DFT results

| formula | symmetry | system | functional | remark | result |
|---|---|---|---|---|---|
| ordered Hf0.5Zr0.5O2 | Pc | Sr_Hf–Si_Hf, polar orthorhombic phase, Hf and Zr in alternate (001) planes, charge -1, spin 1/2, about C1 symmetry, nucleus: O with 1 Si at 1.68 Å, 1 Zr at 2.25 Å and 1 Sr at 2.62 Å, 2.07 Å from the atom with the most spin | DD-PBE0 on HSE06 geometries | this charge is never the stable one | isotropic ¹⁷O hyperfine coupling a -85.8 MHz; axial ¹⁷O hyperfine coupling b (A∥ = a + 2b) -58.0 MHz; quadrupole coupling eQVzz/h of ¹⁷O 6.60 MHz; net spin on the atom (in its Voronoi cell) 0.349 electrons |
| baddeleyite-type HfO2 | - | Sn_Hf–La_Hf, charge 0, spin 1/2, about C1 symmetry, nucleus: O with 1 O at 2.14 Å and 3 Hf at 2.16 to 2.18 Å, with the most spin | PBEsol on HSE06 geometries | - | isotropic ¹⁷O hyperfine coupling a -42.1 MHz; axial ¹⁷O hyperfine coupling b (A∥ = a + 2b) -76.7 MHz; quadrupole coupling eQVzz/h of ¹⁷O -6.80 MHz; net spin on the atom (in its Voronoi cell) 0.484 electrons |
| monoclinic ZrO2 | - | Os_Zr, charge -3, spin 1/2, about C1 symmetry, nucleus: O with 1 Os at 2.08 Å and 3 Zr at 2.11 to 2.23 Å, 2.08 Å from the atom with the most spin | DD-PBE0 on HSE06 geometries | this charge is never the stable one | isotropic ¹⁷O hyperfine coupling a 0.10 MHz; axial ¹⁷O hyperfine coupling b (A∥ = a + 2b) -3.03 MHz; quadrupole coupling eQVzz/h of ¹⁷O -3.13 MHz; net spin on the atom (in its Voronoi cell) 0.011 electrons |
| sapphire (Al2O3) | - | V_O–La_Al, charge +1, spin 1/2, about C1 symmetry, nucleus: O with 4 Al at 1.92 to 2.00 Å, 4.25 Å from the atom with the most spin | r2SCAN on HSE06 geometries | in a test radical the isotropic part was over 25% off the all-electron value | isotropic ¹⁷O hyperfine coupling a -19.2 MHz; axial ¹⁷O hyperfine coupling b (A∥ = a + 2b) -2.97 MHz |